| formula | symmetry | functional | remark | formation energy [eV/atom] |
|---|---|---|---|---|
| ZrNb4Mn5 | P4/mmm | DFT (r2SCAN) | doubtful: it includes the strain energy of another functional's geometry | 0.03 |
| Mg₃ZnAl | C2/m, #12 | hybrid DFT (HSE06) | doubtful: it includes the strain energy of another functional's geometry | 0.02 |
| stannite-type Cu₂HgSnS₄ | - | LAK | doubtful: it includes the strain energy of another functional's geometry | -0.41 |
| Ca2Ag | Pnma | hybrid DFT (HSE06) | doubtful: it includes the strain energy of another functional's geometry | -0.18 |
| Li8ZnCdN4 | P2/m | DFT-PBEsol | - | -0.38 |
| MgCd₃Hf₄Pt₆ | Pm, #6 | DFT (r2SCAN) | - | -0.82 |
| Ta₈In₂SnPbC₄ | Imm2, #44 | DFT-PBEsol | - | -0.39 |
| LaAu₂In₂ | I4/mmm, #139 | OFR2 | doubtful: it includes the strain energy of another functional's geometry | -0.66 |
| Ta₄W₄Mo₃ | C2/m, #12 | DFT (LDA) | doubtful: it includes the strain energy of another functional's geometry | -0.09 |
| NaLuO₂ | R3̄m, #166 | DFT (r2SCAN) | - | -3.07 |
| SnSiBi₂Te₆ | P31m, #157 | DFT (LDA) | doubtful: it includes the strain energy of another functional's geometry | -0.11 |
| Ti4Ni7AgAl4 | P-43m | SevenNet-0 (machine-learned potential) | - | -0.56 |
| MgAlNO | Pca2₁, #29 | SevenNet-0 (machine-learned potential) | - | -2.02 |
| PdAu₂Sn₆ | C2/m, #12 | hybrid DFT (HSE06) | doubtful: it includes the strain energy of another functional's geometry | -0.11 |
| Ga6AlInSe4S4 | Cm | PET-MAD-S 1.6+D3(BJ) (machine-learned potential) | - | -0.78 |
| LiSbS | P21/m | PET-OMAD-S (machine-learned potential) | - | -0.72 |
| Li₂MgNi₃H₉ | P3̄m1, #164 | hybrid DFT (HSE06) | doubtful: it includes the strain energy of another functional's geometry | -0.26 |
| LaCe₂Sn₃Bi₆ | C2/m, #12 | DFT-PBEsol | - | -0.54 |
| SrPt₂CuSi₂ | P3̄m1, #164 | hybrid DFT (HSE06) | doubtful: it includes the strain energy of another functional's geometry | -0.82 |
| MgSn₄Te₅ | R3̄m, #166 | DFT-PBEsol | - | -0.39 |
| CrFeCoGa | F4̄3m, #216 | DFT-PBEsol | - | -0.09 |
| CrWMn₂Rh₁₂ | I4/mmm, #139 | PET-OMat-S (machine-learned potential) | - | -0.17 |
| D019 MoIr₃ | - | optB88-vdW | doubtful: it includes the strain energy of another functional's geometry | -0.34 |
| BaBiS₂F | P4/nmm, #129 | DFT (r2SCAN) | - | -1.98 |